Computed values

crystal, symmetry, system, theory, remark, result
monoclinic Li2SiSeS2, "Cc, monoclinic", -, PBEsol, -, volume 20.3 Å³/atom
NbO, Pm-3m, -, HSE06, without LO-TO splitting, top optical phonon 512 cm-1
cubic antiperovskite Sr3GeO, Pm-3m, -, r²SCAN, -, energy of formation -1.58 eV/atom
orthorhombic zirconium orthogermanate, "Cmmm, orthorhombic", pressurized to 4 GPa, PBEsol, -, computed smallest direct gap 1.413 eV